Computed values

Crystal	Symmetry	System	Functional	Remark	Result
wurtzite GaN	P63mc	Si on Ga's site next to a vacancy of Ga, charge -1, C1 symmetry, local vibrational mode: the 6th highest of 6 found about its light atoms, in a phonon gap	r²SCAN	the defect has a further local mode, which wasn't calculated	KE(defect Si)/KE(mode) 0.44; proportion of the vibrational mode's kinetic energy carried by an N neighbour 1.80 Å away from the Si of the defect (greater share of 2 such neighbours) 0.13; fraction of the mode's kinetic energy on one N atom 1.79 Å from the defect Si atom 0.09; fraction of the mode's kinetic energy on an N atom 1.80 Å from the defect's Si (smaller fraction of 2 such atoms) 0.05; mode KE fraction on one nearby Ga 0.02; angle between the c axis and the displacement of the defect Si atom 23 °
zinc-blende InP	F-43m	P on In's site, charge 0, C3v symmetry, local vibrational mode: the 6th highest of 6, in a phonon gap	r²SCAN	-	KE(defect P)/KE(mode) 0.75; weight in the mode's kinetic energy distribution (KED) of a single P at 2.26 Å from the defect P, highest of 3 such atoms 0.04; weight in the mode's kinetic energy distribution (KED) of a single P at 2.26 Å from the defect P, 2nd highest of 3 such atoms 0.04; fraction of the mode's kinetic energy on one P atom 2.26 Å from the defect P (3rd largest among 3 such atoms) 0.03; angle of the mode eigenvector to a ⟨111⟩ axis at the defect's phosphorus atom 1 °
4H-SiC	P63mc	P on C's site next to P on Si's site, 4H polytype, charge 0, Cs symmetry, local vibrational mode: the 2nd highest of 3, mostly of atoms other than the defect's P, in a phonon gap	r²SCAN	-	mode KE fraction on one C at 1.82 Å from defect P (higher of 2 values) 0.46; kinetic energy fraction of the mode localized on the smaller contributor of the 2 C neighbors at 1.82 Å from the defect P 0.10; squared amplitude of the normalized mass-weighted eigenvector on a Si atom 2.54 Å from the defect P 0.08; squared amplitude of the normalized mass-weighted eigenvector on a C atom 1.81 Å from the defect P 0.06; KE(defect P)/KE(mode) 0.04